DFT results

## La$_{4}$PdAg$_{3}$ in Pmm2, under biaxial strain of +1.5% in the (001) plane, other dimensions fixed
vdW-DF2 results
mean density of states in a window of roughly ±0.2 eV centred on E$_{F}$: 1.076 states/eV per atom

## NiAuPd$_{3}$Al in P-6m2
DFT-LDA results
mean density of states in a window of roughly ±0.2 eV centred on E$_{F}$: 0.521 states/eV per atom